Calculated properties

Compound & Space group & Method & Mass density [g/cc] & Energy above the lowest-energy combination of other phases [meV atom⁻¹] & Cohesion energy [eV per atom] & lab value \\
\hline
tetragonal thallium monosulfide & I4/mcm & r2SCAN & 7.34 & 11 & 2.84 & density = 7.62 g/cm³ (tetragonal) \\